When CrB-type NiB(010) on top of monoclinic HfO₂(11-1), fit 2 is calculated with r²SCAN+rVV10, the shortest distance across is 1.90 Å and the interface dipole is 0.659 eV.

When hexagonal Re(0001) on top of tetragonal TaO₂(100) is calculated with r²SCAN+rVV10, the shortest distance across is 2.07 Å and the contact potential is 0.510 eV.